First-principles data

According to r²SCAN+rVV10, a parallel bilayer of CdBr2 with its upper layer shifted 7/12 of the cell's long diagonal from AbC CaB stacking (sites lettered from the bottom, anions in capitals, AbC AbC is at 1/3) (remark: not checked against measurements) has a ΔE_stack vs. AbC AbC of 7.54 meV per unit cell and a van der Waals gap (distance between facing atomic planes) of 3.264 Å.

At the r²SCAN+rVV10 level, a HfSSe (S-Hf-Se from the bottom) on ZrS₂ bilayer with the top layer displaced halfway from the AbC AbC toward the AbC BcA stacking (anion positions in capital letters, lowest plane first, strained to remove the lattice mismatch) (remark: not checked against measurements) shows a ΔE_stack vs. AbC AbC of 23.20 meV per unit cell, a van der Waals gap (distance between facing atomic planes) of 3.160 Å and an electrostatic potential jump from the vacuum below to the vacuum above of -27.0 mV.

At the rev-vdW-DF2 level, a parallel bilayer of MgI2 midway between AbC AbC and AbC BcA stacking (stacking written from the bottom layer up, anion sites capitalized) (remark: not checked against measurements; sensitive to the choice of valence shells) shows a ΔE_stack vs. AbC AbC of 16.69 meV per unit cell and a van der Waals gap (distance between facing atomic planes) of 3.635 Å.

At the LDA level, an AbC BcA-stacked parallel MgBr₂-on-SnSe₂ heterobilayer (anion positions in capital letters, lowest plane first, strained to remove the lattice mismatch) (remark: not checked against measurements) shows a ΔE_stack vs. AbC AbC of 6.30 meV per unit cell, a van der Waals gap (distance between facing atomic planes) of 3.120 Å, an electrostatic potential jump from the vacuum below to the vacuum above of 141.9 mV, an interlayer shear mode frequency in the rigid-layer approximation of 13.7 1/cm and an out-of-plane rigid-layer mode frequency of 28.8 1/cm.